Within MS-PBEl, monoclinic Cd3SbCl3 (Pm, no. 6) is found to have a formation energy of -0.66 eV atom⁻¹.
Within HSE06 hybrid DFT, tetragonal ordered TiIn0.5Al0.5 (P4/mmm, no. 123) (-1.6% isotropic strain within the (100) plane) is found to have a density of states within about 0.2 eV of the Fermi energy of 0.541 states/eV per atom, a mean magnitude of the group velocity on the Fermi surface of 4.247 10⁵ m/s, a strain energy of 6.511 meV/atom and an average in-plane normal stress (+ tensile, − compressive) of -3.977 GPa.
tetragonal Al2Pt2Lu (P4/nmm, no. 129) was studied in MS-B86bl, where its average volume per atom equals 17.7 Å³/atom.
monoclinic NbBiPb2O6 (C2/m, no. 12) was studied in MACE-MPA-0 (machine-learned potential), where its Voigt–Reuss–Hill shear modulus equals 36.73 GPa, its Young's modulus E in the Hill approximation equals 99.67 GPa, its VRH Poisson's ratio equals 0.357, its vL (polycrystal) equals 4.361 km s⁻¹, its transverse sound velocity vt of the polycrystalline aggregate equals 2.058 km s⁻¹ and its Debye temperature derived from elastic moduli equals 276.2 K.
Within DFT-LDA, tetragonal AlAuV2 (I4/mmm, no. 139) (cell parameters taken from Ta2AuAl) is found to have a density of states within about 0.2 eV of the Fermi energy of 0.965 states/eV per atom and a mean magnitude of the group velocity on the Fermi surface of 2.697 10⁵ m/s.
NiAs-type IrSn (P63/mmc) (+1.5% biaxial strain in the (11-20) plane) was studied in AM05, where its density of states within about 0.2 eV of the Fermi energy equals 0.394 states/eV per atom and its mean magnitude of the group velocity on the Fermi surface equals 7.756 10⁵ m/s.
rhombohedral TaRb3SeTe3 (R3m, no. 160) was studied in PET-OMat-S (machine-learned potential), where its Voigt–Reuss–Hill shear modulus equals 4.42 GPa, its Young's modulus E in the Hill approximation equals 11.67 GPa, its elastic modulus C11 equals 16.24 GPa, its elastic modulus C12 equals 6.73 GPa, its elastic modulus C13 equals 7.96 GPa and its elastic modulus C33 equals 20.02 GPa.
Within r2SCAN meta-GGA, monoclinic Nb2Ru2C3 (C2/m, no. 12) (cell parameters taken from Cr2Nb2C3) is found to have a density of states within about 0.2 eV of the Fermi energy of 0.449 states/eV per atom.
Within HSE06 hybrid DFT, tetragonal Ga2CuNiZn4 (P4/mmm, no. 123) is found to have an average volume per atom of 14.3 Å³/atom.
Within mBEEF, CrHfTaC3 (Imm2) is found to have a magnetization M of 0.44 Bohr magnetons per atom.
Within LAK, La4PTe2S (P2/m) is found to have a density of states within about 0.2 eV of the Fermi energy of 0.421 states/eV per atom.
C12H14N4O6Hg (P-1) was studied in evGW0@r2SCAN, where its theoretical min. direct gap equals 5.158 eV.
Within DFT (PBEsol), monoclinic PbRb2Ge2Te4 (C2/m, no. 12) (remark: doubtful) is found to have a hole effective mass (harmonic mean over directions) of 0.545 m0.
tetragonal ZnNa2F4 (I4/mmm, no. 139) was studied in GW (G₀W₀@HSE06), where its theoretical VBM–CBM gap equals 8.66 eV.
Within r2SCAN meta-GGA, Co7Al2 (P-3m1) (no spin) is found to have a density of states within about 0.4 eV of the Fermi energy of 2.019 states/eV per atom.
Within DFT (PBEsol), monoclinic ZnAu2SiS3Te (Cm, no. 8) is found to have an average volume per atom of 22.0 Å³/atom.
trigonal BiPtTlO6 (P312, no. 149) ((10-10)-plane biaxial strain: +1.6%, cell clamped out of plane) was studied in r2SCAN meta-GGA, where its ⟨dNN⟩ equals 2.060 Å, its minimum distance from Bi to its nearest neighbors equals 2.144 Å and its maximum first-shell Bi–neighbour separation r_max equals 2.154 Å.
Within r2SCAN meta-GGA, AgVO3 (R-3) is found to have a theoretical min. direct gap of 1.683 eV.
trigonal Ge3S4Te2 (P3m1, no. 156) (+0.5% isotropic strain within the (0001) plane) was studied in rev-vdW-DF2, where its theoretical VBM–CBM gap equals 0.00 eV.
Within PET-MAD-S 1.6 (machine-learned potential), triclinic ZnNa2Br2I2 (P1, no. 1) (remark: doubtful: it relaxed to a cell whose proportions differ from the given one's by over 8%) is found to have a K0 of 9 GPa.
Within MACE-MPA-0 (machine-learned potential), Fe3Ir (Immm) is found to have an average volume per atom of 12.8 Å³/atom.
ZrSn2Se6 (P-31m) was studied in r2SCAN+D3(BJ), where its average volume per atom equals 26.6 Å³/atom.
monoclinic TaMnSe3 (P2_1/m, no. 11) was studied in rVV10, where its minimum distance from Mn to its nearest neighbors equals 2.469 Å and its maximum first-shell Mn–neighbour separation r_max equals 3.046 Å.
trigonal AlFeNaH6 (P312, no. 149) (+0.75% isotropic strain within the (0001) plane) was studied in WC, where its theoretical VBM–CBM gap equals 0.96 eV.
tetragonal CdLi2GeS4 (I-42m, no. 121) was studied in AM05 (remark: doubtful), where its hole effective mass (harmonic mean over directions) equals 1.633 m0.
Within GFN1-xTB (tight binding), monoclinic Ga4NAs3 (Cm, no. 8) (+0.75% shear deformation between [010] and [100]) is found to have a strain energy of 0.093 meV/atom and a shearing stress of 0.192 GPa.
orthorhombic W3NbSe8 (Imm2, no. 44) was studied in r2SCAN+D3(BJ), where its lattice parameter along the a axis equals 3.341 Å, its b-axis length equals 25.89 Å, its cell length c equals 5.785 Å, its density equals 8.472 g/cc and its ⟨dNN⟩ equals 2.537 Å.
Within AM05, tetragonal Pd5Ti3 (P4/mmm, no. 123) (-2.4% uniaxial deformation along [100]) is found to have a density of states within about 0.2 eV of the Fermi energy of 0.752 states/eV per atom.
Within r2SCAN+rVV10, monoclinic ordered SnSe0.5Te0.5 (Cm, no. 8) (-0.5% uniaxial deformation along [100]) is found to have a maximum first-shell Te–neighbour separation r_max of 3.386 Å and a mean transverse normal strain of 0.076 %.
Within WC, tetragonal SnGe2SiSe8 (P-4, no. 81) (+1% isotropic strain within the (100) plane) is found to have a theoretical VBM–CBM gap of 1.71 eV.
Within r2SCAN meta-GGA, trigonal ZnCd2S3 (P3m1, no. 156) is found to have a K0 of 65 GPa.
orthorhombic NiPdCo2Ru4 (Amm2, no. 38) was studied in DFT (PBEsol), where its K0 equals 274 GPa.